Simulation summary

Within LAK + Landauer transport, N at the Σ5 [001] symmetric tilt grain boundary with (310) boundary plane in fcc Rh (interstitial segregant, 4.38 atoms/nm² of boundary) (remark: the same calculation in r2SCAN missed its lab check on pure metals' clean boundaries; may not be converged) is found to have an impurity-induced excess boundary resistance (resistance × area) of 0.106 fΩ m², an ASR (area-specific resistance) of 0.608 fΩ m², a mean electron reflection probability of 59.1 % and a Landauer conductance per unit area of 0.9727 ×10¹⁵ S/m². Within HSE06 on r2SCAN geometries, an O atom (bonded to 1 In and 2 Ga at 1.85 to 2.22 Å) in amorphous In-Ga-Zn oxide (In:Ga:Zn = 1:3:2) (defect-free, quenched sample 2) (remark: such values missed their lab check; a learned potential made the glass) is found to have a ¹⁷O quadrupole coupling C_Q (eQV_zz/h) of 5.07 MHz. the gas-phase dissociative ionization e⁻ + ZrH3Cl → ZrH3 + Cl⁺ + 2 e⁻ was studied in CCSD(T)//ωB97X-D3(BJ) (remark: not checked against measurements), where its E_th (thermochemical, 0 K) equals 18.20 eV. the aqueous oxidation of the Si-H bond of SiH2(GeH3)-H (a cluster model of SiGe) by peracetic acid (3 further explicit waters, etchant at 1 mol/L, multistep oxidation) was studied in LC-ωPBE-D3(BJ)/SMD//B3LYP-D4 (remark: this method missed its lab check), where its maximum Gibbs energy rise from the reactants or any minimum to a later transition state at 25 °C equals 157.0 kJ/mol and its log10 of the Eyring rate constant per bond (s⁻¹) at 25 °C and 1 M etchant equals -14.7. Within HSE06 ΔSCF on r2SCAN geometries, Ta on the Si site in beta-silicon nitride (charge +1, atom: Si with 4 N at 1.72 to 1.76 Å, 3.0 Å from the defect) (remark: such values missed their lab check; the frozen core may make Si's shifts 10 to 20% too large) is found to have a Si 2p core-level binding energy shift from the defect-free crystal of 0.60 eV. Within r2SCAN+rVV10, a free-standing Hf0.5Zr0.5O2 slab (parent phase: polar orthorhombic Pca21, orientation: (001), cation layers: 6) (polar axis c, Hf and Zr in alternate planes, with 1 × (O replaced by NH) on each face per 26 Å² cell, faces named by its polarization as cut) (remark: not checked against measurements; the film left that phase as it relaxed, and what it became depends on the search) is found to have a mean metal–ligand bond distance ⟨d⟩ in metal layer 1 numbered from the positive polar face of 2.083 Å, a mean metal–ligand bond distance ⟨d⟩ in metal layer 2 numbered from the positive polar face of 2.121 Å, a mean metal–ligand bond distance ⟨d⟩ in metal layer 3 numbered from the positive polar face of 2.128 Å, a mean metal–ligand bond distance ⟨d⟩ in metal layer 4 numbered from the positive polar face of 2.128 Å, a mean metal–ligand bond distance ⟨d⟩ in metal layer 5 numbered from the positive polar face of 2.123 Å and a mean metal–ligand bond distance ⟨d⟩ in metal layer 6 numbered from the positive polar face of 2.081 Å. Within r2SCAN with HSE06 band edges, the Mn interstitial in anatase titania [I41/amd, No. 141] (remark: a lower state may be missing; less sure for a partly filled d or f shell; an unsure finite-size correction; the host's gap is unsure) is found to have a (+5/+4) defect level above the top of the valence band of 1.03 eV and a (+5/+4) defect level below the bottom of the conduction band of 2.60 eV. Within CCSD(T)//ωB97X-D3(BJ), the gas-phase dissociative electron attachment e⁻ + GeMe3(vinyl) → GeMe2(vinyl)⁻ + CH3 (remark: not checked against measurements) is found to have an E_th (thermochemical, 0 K) of 2.04 eV. Within ωB97M(2)//PBE0-D3(BJ), the gas-phase reaction Al(NMe2)3 + NH3 → Al(NH2)(NMe2)2 + HNMe2 (remark: not checked against measurements) is found to have a heat of reaction at 298 K (ΔH, negative if exothermic) of -1.7 kJ/mol. gaseous RhBr3 (name: rhodium tribromide) was studied in r2SCAN-D4//ωB97X-D3(BJ) (remark: not checked against measurements; a ground state's spin is unsure; the ion may have a lower form), where its adiabatic IP equals 8.83 eV. Within PBE0-D3(BJ)/SMD//B3LYP-D4, Si-O bond breaking by acid hydrolysis (H3O⁺, aqueous) in the Si(CH3)3-OSiH3 cluster model of a low-dielectric-constant organosilicate (reactants plus 3 explicit H2O, etchant conc. 1 M, direct non-adduct route) (remark: this method missed its lab check; the change with temperature is unreliable; probably too high, as the hydronium must stay beside the bond) is found to have a log10 of the Eyring rate constant per bond (s⁻¹) at 80 °C and 1 M etchant of -3.0 and a log10 of the Eyring rate constant per bond (s⁻¹) at 160 °C and 1 M etchant of -1.5. Within ωB97M-V//ωB97X-D3(BJ), the WOCl4⁻ + AsH3⁺ ion-pair channel of gas-phase WOCl4(AsH3) under electron impact (remark: not checked against measurements; far from the other functionals) is found to have an E_th (thermochemical, 0 K) of 6.19 eV. Within HSE06+D3(BJ)//r2SCAN+rVV10, an adsorbed silver cluster of 6 atoms on single-layer WSe2 (most stable structure located, not reacted with the substrate) (remark: the same calculation in r2SCAN+rVV10 missed its lab check) is found to have an energy gain per atom on clustering of isolated adatoms (positive if clustering is favorable) of 1.09 eV, a cluster binding energy per atom with respect to atoms in vacuum (> 0 if bound) of 1.85 eV and a dissociation energy into adsorbed 4-atom and 2-atom clusters of 2.08 eV. a parallel-oriented MoSe2 bilayer during a lateral shift of its top layer from AbA BcB to AbA CaC stacking (-4% in-plane biaxial strain, sites labeled bottom to top, uppercase for anions and lowercase for cations) was studied in r2SCAN+rVV10 (remark: not checked against measurements), where its a (constrained to the lattice constant of an identically strained monolayer) equals 3.170 Å, its electrostatic potential step change (top − bottom, in vacuum) equals 69.2 mV, its half the magnitude of the change in 2D out-of-plane polarization on switching equals 0.306 pC/m, its interlayer binding energy equals 22.13 meV Å⁻², its activation energy for interlayer sliding equals 12.37 meV per unit cell and its interlayer slip barrier per unit interface area equals 1.422 meV Å⁻². Within HSE06, a C dangling bond (backed by three Si) with added SH near the interface of SiO2 on the polar faces of 4H-SiC (0.9 Å into the 4H-SiC from interface 2, the C face, (000-1), of 4H-SiC against SiO2) (remark: one site in one model; this method missed its lab check) is found to have an A_iso(33S) of the atom with the highest spin population, q = +1 of 40.3 MHz. the reaction Ni(dmap)* → Ni* + dmap* on Al/Ni-terminated NiAl(110) (dmap: 1-dimethylamino-2-propoxide) was studied in rev-vdW-DF2 (remark: this method missed its lab check), where its E_TS − E_IS, with the adsorbed reactant as initial state equals 0.83 eV. Within optB88-vdW//r2SCAN+rVV10, the reaction O-H* + Mo(PhEt)2 → O-Mo(PhEt)(PhEt·H)* (Mo(PhEt)2 = bis(ethylbenzene)molybdenum) at a full inhibitor layer of bis(dimethylamino)dimethylsilane (bound by SiMe2(NMe2)2 + H* → SiC4H12N* + C2H7N; 2.1 per nm²), less one molecule per cell, on a-SiO2 with a surface OH coverage of 4.1 per nm² (simulation cell cross-section 1.45 nm²) (remark: not checked against measurements; one patch of a glass that a learned potential made; the reference layer relaxed to a lower form; the slab has a lower form) is found to have a reaction energy to the adsorbed products, relative to the separated reactants of -0.50 eV. Within DD-PBE0 on HSE06 geometries, Mg on Zn's site next to a vacancy of Zn in InGaZnO4 [P2/m] (Ga and Zn ordered in rows, charge -1, spin 1/2, about C1 symmetry, nucleus: O with 1 Ga at 1.89 Å and 1 Zn at 1.99 Å, with the most spin) (remark: this charge is never the stable one) is found to have a ¹⁷O Fermi contact term of -47.2 MHz, a ¹⁷O dipolar hyperfine coupling T (A∥ = a_iso + 2T) of -127 MHz, a nuclear quadrupole coupling constant of ¹⁷O of -13.8 MHz and a Voronoi spin population of the atom of 0.853 electrons. Within PBEsol, polar orthorhombic (Pca21) ZrO2 with Si on 6.25% of the cation sites ((001) film, in-plane biaxial strain -1%, a single quasi-random Zr30Si2O64 configuration) (remark: not checked against measurements) is found to have a mean static relative permittivity at constant strain of 27.0, an ε_zz^S (static, z along the film normal) of 31.7, a mean electronic dielectric constant of 5.38, a static relative permittivity ε_r along the long axis a at constant strain of 20.4, a constant-strain static dielectric constant, b-axis component of 28.8 and a static k value along the polar c axis at fixed strain of 31.7. Within optB88-vdW//rev-vdW-DF2, MoF4 adsorbed on the (110) facet of tetragonal-phase MoSi2 terminated by molybdenum and silicon (remark: the same calculation in rev-vdW-DF2 missed its lab check) is found to have an adsorption energy ΔE_ads (exothermic negative) of -4.06 eV and an E_f [reference phases: Mo(s), HF(g), H2(g)] of -4.09 eV. One Xe atom in vitreous Si4O5N2 (lowest-energy site in one cell, centered 3.17 Å from the nearest atom of the pristine glass, shortest contact Xe–O 3.25 Å) was studied in PBE0-D3(BJ) on r2SCAN+rVV10 geometries (remark: not checked against measurements; a learned potential made the glass), where its insertion energy (from the gas phase, negative when bound) equals -0.25 eV. the reaction Mo(N(CH3)2)4* → Mo(N(CH3)2)3* + N(CH3)2* on Mo(110) precovered with 4.6 H per nm² (1.75 nm² cell) was studied in rev-vdW-DF2 (remark: this method missed its lab check on clean surfaces' barriers; the top lies below the separated reactants or products), where its E_TS − E_IS, with the adsorbed reactant as initial state equals -0.01 eV, its transition-state energy relative to the gas-phase reactant equals -3.82 eV and its ΔE_TS relative to the clean surface (gas-phase reference for both) equals 0.13 eV. Within r2SCAN-D4//ωB97X-D3(BJ), the reactant complex of the gas-phase ligand exchange Cu(acac)2 + Zn(C2H5)2 → Cu(C2H5)(acac) + Zn(C2H5)(acac) (doublet; acac: acetylacetonate) (remark: not checked against measurements) is found to have an enthalpy relative to the separated reactants at 298 K of -66.7 kJ/mol. the aqueous cleavage of the Si-C bond of SiF3-CH2SiH3 (a cluster model of SiC or SiCO) by HF2⁻ (3 further explicit waters, etchant at 1 mol/L, associative path) was studied in ωB97M-V/SMD//B3LYP-D4 (remark: this method missed its lab check), where its Gibbs free energy of the product complex relative to the separated reactants at 25 °C equals -90.8 kJ/mol. interstitial C at the asymmetric 86° grain boundary (8 -9 1 5)/(4 -3 -1 -15) in hcp Ru (site ranked 3 of 84 from the most stable by a learned potential, 0.97 solute atoms per nm²) was studied in PBEsol + Landauer transport (remark: the same calculation in r2SCAN missed its lab check on pure metals' clean boundaries), where its impurity-induced excess boundary resistance (resistance × area) equals -0.007 fΩ m², its ASR (area-specific resistance) equals 0.808 fΩ m², its average reflection probability R for electrons incident from the (8 -9 1 5) grain equals 53.9 %, its average reflection probability R for electrons incident from the (4 -3 -1 -15) grain equals 59.9 % and its Landauer conductance per unit area equals 0.7037 ×10¹⁵ S/m². Within PBE0-D3(BJ)//ωB97X-D3(BJ), the gas-phase ion-pair formation e⁻ + Sn(OH)(Me-amd) → Sn(OH)⁺ + Me-amd⁻ + e⁻ (Me-amd: N,N'-dimethylacetamidinato) (remark: not checked against measurements) is found to have an E_th (thermochemical, 0 K) of 8.58 eV. Ru2Al3 in amorphous form (structure obtained by quenching the liquid) was studied in PBEsol (remark: a learned potential made the glass), where its shortest d(Ru–Ru) equals 2.39 Å, its Ru–Al distance of closest approach equals 2.33 Å and its shortest d(Al–Al) equals 2.44 Å. Within PBE0-D3(BJ), gaseous SiF4(PH3) is found to have a Si-L bond length (L bound through F) of 1.562 Å, a Si-L bond length (L bound through P) of 3.681 Å, an intrinsic atomic orbital partial charge on the central silicon of 2.15 e and a QTAIM charge on the central Si of 3.35 e. wurtzite AlN with Hf on 6.25% of the cation sites and compensating vacancies on 2.08% of the cation sites (stress-free, one quasi-random Al44Hf3N48 cell) was studied in LDA, where its ε_⊥^S (static, E ⊥ c) equals 8.60 and its static dielectric constant along c at fixed strain equals 10.49. Within PBEsol, layered hexagonal (held flat) GaN with Mg on 12.5% of the cation sites and Zr on 12.5% of the cation sites (stress-free, one quasi-random Ga36Mg6Zr6N48 cell) (remark: not checked against measurements) is found to have a unit-cell dimension a of 3.401 Å and a c of 4.640 Å. anatase-type TiO2 containing 1 interstitial Li and 1 Ti-site Ga for every 8 formula units (lowest-energy configuration found, zero stress, space group P222, axes of the ideal anatase cell with a ≤ b) was studied in PBEsol on r2SCAN+rVV10 geometries (remark: this method missed its lab check), where its ε_∞,aa equals 6.46, its electronic dielectric constant ε_∞ along b equals 6.46 and its c-axis electronic dielectric constant equals 5.89. Pd on B's site in h-BN [P63/mmc] was studied in r2SCAN+rVV10, where its nearest-neighbour Pd–N distance, charge state -2 equals 2.09 Å, its displacement of Pd from the lattice site in charge state -2 equals 1.09 Å, its nearest-neighbour Pd–N distance, charge state -3 equals 2.12 Å and its displacement of Pd from the lattice site in charge state -3 equals 1.42 Å.